Computed values

RPBE run on CoPt3 [Pm-3m] finished: a = 3.912 Å; vs experiment: a = 3.831 Å (ordered Cu3Au type)